scheelite-type YAsO4
functional: HSE
mass loss as O2 in the first decomposition step: 17.6 %

Cd2TeO5 [C2/c, no. 15]
functional: r²SCAN
mass loss as O2 in the first decomposition step: 1.5 %

MgMnTi2O6 [R3, no. 146]
functional: r2SCAN+U
mass loss as O2 in the first decomposition step: 7.7 %

hexagonal perovskite Ba3MgIr2O9
functional: r²SCAN
mass loss as O2 in the first decomposition step: 0.8 %

Ca4Ir6O19 [I23, no. 197]
functional: r²SCAN
mass loss as O2 in the first decomposition step: 1.0 %

β-Na2NpO4
functional: r2SCAN+U
mass loss as O2 in the first decomposition step: 2.3 %

Ba3NiIr2O9 [P6_3/mmc, no. 194]
functional: r²SCAN
mass loss as O2 in the first decomposition step: 0.5 %

Pb2HfTiO6 [I4mm]
functional: r2SCAN+U
mass loss as O2 in the first decomposition step: 2.2 %

MgCdO2 [R-3m, no. 166]
functional: r²SCAN
mass loss as O2 in the first decomposition step: 9.5 %

Sn3WO6 [C2/c, no. 15]
functional: HSE
mass loss as O2 in the first decomposition step: 5.0 %

Sr2FeUO6 [P2_1/c, no. 14]
functional: r2SCAN+U
mass loss as O2 in the first decomposition step: 4.2 %

Li3Mn3Ti2O10 [P-1, no. 2]
functional: r2SCAN+U
mass loss as O2 in the first decomposition step: 1.2 %